Q: What does r2SCAN+rVV10 give for CrNbRuSe$_{6}$ in P$\bar{1}$, no. 2?
A: The V/N is 21 Å³ per atom.

Q: What does r²SCAN give for InGa$_{3}$O$_{6}$ in Pna2$_{1}$, no. 33?
A: The total magnetic moment per atom is 0.0 μB/atom.

Q: What does r2SCAN+U+rVV10 give for Sn$_{2}$VO$_{4}$ in P4$_{2}$/mbc, no. 135?
A: The D$_{calc}$ is 5.70 g/cm3.

Task: estimate the r2SCAN+rVV10 result for InAlSe2S in Pnma.
Answer: total magnetic moment per atom 0.0 μB/atom